Calculations on RuGe8Te2 [P-3m1] with r2SCAN with spin-orbit coupling yield an E_inv (r2SCAN, negative for inverted bands) of -0.09 eV.

With r2SCAN+rVV10, we obtain for U2V2O9(SeO4)2 [P-1] a formation energy per atom of -2.09 eV atom⁻¹.

With DFT (r2SCAN), we obtain for Y4C7 [P2_1/c] a crystal density of 4.59 g/cm^3, an energy above the lowest-energy combination of other phases of -40 meV per atom and an energy of cohesion of 6.79 eV atom⁻¹.

With r2SCAN+rVV10, we obtain for RbLiBa2Th4CO3F12 [C2/m] a formation energy per atom of -3.79 eV atom⁻¹.

Calculations on Nb31VGe15B [P1] with DFT (r2SCAN) yield a magnetic moment per atom of 0.00 Bohr magnetons per atom.

With r2SCAN+rVV10, we obtain for Ba3GeO [Im-3] a crystal density of 5.44 g/cm^3, an energy above the lowest-energy combination of other phases of 18 meV per atom and an energy of cohesion of 4.26 eV atom⁻¹.

With SCAN, we obtain for Sc2Al2S2F7 [I4/mmm] a formation energy per atom of -3.45 eV atom⁻¹.

In experiments on Al4C3 (R-3m), the bulk modulus is 233 GPa. Calculations on Al4C3 [R-3c] with DFT (r2SCAN) yield a bulk modulus of 139 GPa.

With DFT (r2SCAN), we obtain for ScW2N4 [Pnnm] a computed energy band gap of 0.00 eV.

Calculations on Ti3CuAu2 [P4/nmm] with DFT (r2SCAN) yield a magnetic moment per atom of 0.00 Bohr magnetons per atom.

Calculations on the (001) surface of Eu2B2O5 [P21/c] with DFT (r2SCAN) yield a valence band maximum below the vacuum level of 1.56 eV.

With DFT (r2SCAN), we obtain for GdCu2O4 [C2/c] a mean atomic volume of 11.1 Å^3/atom.

With DFT (r2SCAN), we obtain for LiZrPd [P4/nmm] a crystal density of 6.46 g/cm^3, an energy above the lowest-energy combination of other phases of -13 meV per atom, an energy of cohesion of 4.25 eV atom⁻¹ and a DOS(EF) of 0.39 per eV per atom.

Calculations on SrZrTiTaN4 [R3m] with DFT (r2SCAN) yield a mean atomic volume of 12.0 Å^3/atom.

Calculations on Pb15GdPS15 [I4mm] with r2SCAN+rVV10 yield a mean atomic volume of 26.1 Å^3/atom.

Calculations on CaY2HfTe6 [C2/m] with r2SCAN+rVV10 yield a shear elastic modulus of 19 GPa and an elastic modulus of 47 GPa.